Calculated properties

According to r²SCAN+SOC, Al1 Au1 Ga1 Mg4 Pt3 (P1) has a density of states within about 0.4 eV of the Fermi level of 0.300 states/eV per atom and an energy of mixing from Mg4Pt3AuGa2 and Mg4Pt3AuAl2 in the C2 structure of -0.823 meV/atom. According to DFT-PBEsol, Hf2MoPt (P4/mmm) has a bulk modulus of 189 GPa.